Computed values

With PBEsol, we obtain for W self-diffusion along the Σ9 (114)[1-10] symmetric tilt grain boundary in bcc W (remark: the same calculation in r2SCAN missed its lab check) an E$_f$(V_W) of 2.05 eV and a self-interstitial formation energy E$_f$^SIA of W of 1.89 eV.
Calculations on the aqueous conversion of [MoF2(OH)2(H2O)2] (distorted octahedral, triplet) to [MoOF2(H2O)3] (octahedral, singlet) (H₂O(l) used to balance the equation) with PBE0-D3(BJ)/SMD//B3LYP-D4 with no outer waters (remark: not checked against measurements) yield a standard free energy change ΔG° at 25 °C of 50.0 kJ/mol.
With LAK on r2SCAN geometries, we obtain for a Ga atom (bonded to 4 O; 3.91 Å from the defect) at interstitial H (charge -1; as H on metal; nearest metals In at 1.9 Å, In at 1.9 Å, Ga at 2.7 Å, Ga at 2.8 Å and Ga at 3.3 Å) in In-Ga-O in the amorphous phase (In:Ga at. ratio 1:2) (remark: such values missed their lab check; a learned potential made the glass; usually not the lowest form at this charge) a nuclear quadrupole coupling constant C_Q of ⁷¹Ga of 13.6 MHz.
Calculations on a free pair of neutral aluminum and lead atoms (lowest state identified, atoms colliding head-on, vs. initial relative kinetic energy) with scalar-relativistic ωB97M-V (remark: not checked against measurements; lacks spin-orbit coupling, which matters here) yield a distance of closest approach r$_0$ at E = 1 eV of 2.007 angstrom, a distance of closest approach r$_0$ at E = 3 eV of 1.869 angstrom, a distance of closest approach r$_0$ at E = 10 eV of 1.628 angstrom, a distance of closest approach r$_0$ at E = 30 eV of 1.360 angstrom and a distance of closest approach r$_0$ at E = 100 eV of 1.068 angstrom.